DFT results

[transition-state theory on rev-vdW-DF2//r²SCAN+rVV10] bare W(110) slab, bis(ethylcyclopentadienyl)ruthenium adsorbed on a full inhibitor layer of aniline (bound by aniline → C6H6N* + ½ H2; 2.0 per nm²), less one molecule per cell,, 1.48 nm² cell (remark: not checked against measurements; with estimated vibrations): Arrhenius parameter Ea of molecular desorption at 250 °C = 3.19 eV, base-10 logarithm of the rate constant for desorption of the intact molecule in s⁻¹ at 150 °C = -19.4, base-10 logarithm of the rate constant for desorption of the intact molecule in s⁻¹ at 250 °C = -12.0, base-10 logarithm of the rate constant for desorption of the intact molecule in s⁻¹ at 350 °C = -7.1